Calculated properties

At the r²SCAN level, SrRhO6At (space group P312) shows a m_e* of 1.63 m_e.

At the LDA level, Ga4Al2AsSb5 (space group C2) (remark: doubtful: the gap is so narrow that the bands may be inverted) shows a m_e* of 0.02 m_e.

According to TASK, NaSbS2 (space group C2/m) (remark: doubtful) has a m_e* of 0.31 m_e.

According to r²SCAN+rVV10, a nanosheet of CoI3 (space group C2/m) (2 layers) (remark: doubtful) has a m_e* of 4.95 m_e.

According to TPSS, InAl5PAs5 (space group Cm) (remark: doubtful) has a m_e* of 0.31 m_e.

According to optB86b-vdW, Al2BP2As (space group I-4m2) has a m_e* of 0.33 m_e.

At the BEEF-vdW level, InGaS2 (space group C2/m) shows a m_e* of 0.21 m_e.

According to PBEsol, Cs2SrZn2S4 (space group C2/m) has a m_e* of 0.28 m_e.

At the HISS level, RbK2NbO4 (space group I-42m) shows a m_e* of 0.60 m_e.

According to PBEsol, Cs2NaLiTeSe (space group I212121) has a m_e* of 0.24 m_e.

According to HSE12s, InAlSe2 (space group P-1) has a m_e* of 0.26 m_e.

According to PBEsol, Be2MgZn5S8 (space group Amm2) (remark: doubtful: it relaxed to a cell whose proportions differ from the given one's by over 8%) has a m_e* of 0.22 m_e.

At the optPBE-vdW level, La2NiTiO6 (space group P21/c) (remark: doubtful) shows a m_e* of 1.10 m_e.

According to r²SCAN+D3(BJ), Al3GaS4F4 (space group P3m1) has a m_e* of 0.37 m_e.

At the PBEsol level, PdTl2Cl6 (space group Fm-3m) shows a m_e* of 0.56 m_e.

According to OFR2, HgAlSCl (space group P3m1) (remark: doubtful) has a m_e* of 0.43 m_e.

At the r²SCAN+D3(BJ) level, a nanosheet of CdBr2 (space group R-3m) (1 layer) shows a m_e* of 0.38 m_e.

According to SCAN, Sr2SiGeH12 (space group R-3m) has a m_e* of 0.32 m_e.

At the r²SCAN+rVV10 level, a nanosheet of gamma-PdCl2 (1 layer) shows a m_e* of 0.88 m_e.

According to r²SCAN+rVV10, a nanosheet of Bi2SSeI2 (space group Pm) (1 layer) has a m_e* of 0.28 m_e.

At the r²SCAN+D4 level, a nanosheet of BiSbSeTe2 (space group R-3m) (2 layers) shows a m_e* of 0.10 m_e.

According to r²SCAN, Sc2C3N6 (space group C2/m) has a m_e* of 0.85 m_e.

At the SCAN level, CsKSiH6 (space group F-43m) shows a m_e* of 0.45 m_e.

At the r²SCAN level, BaHfSe3 (space group Cmcm) shows a m_e* of 0.26 m_e.

According to r²SCAN, NaLi2Au3C6 (space group R32) has a m_e* of 0.28 m_e.

At the LDA level, a nanosheet of HfTeSe4 (space group P2/m) (2 layers) shows a m_e* of 0.17 m_e.

At the MGGAC level, Cs2KIrH6 (space group Fm-3m) shows a m_e* of 0.84 m_e.

According to SCAN, In3GaAl8As12 (space group Cm) has a m_e* of 0.10 m_e.

According to PBEsol, PbCdOCl2 (space group P21/c) has a m_e* of 0.74 m_e.

At the HSE06+D3 level, ScBi2SbSe6 (space group Cm) shows a m_e* of 0.27 m_e.

According to TPSS, RbAgH2Br4 (space group I222) has a m_e* of 0.41 m_e.

At the LDA level, a nanosheet of ScInTe3 (space group Cmc21) (2 layers) shows a m_e* of 0.29 m_e.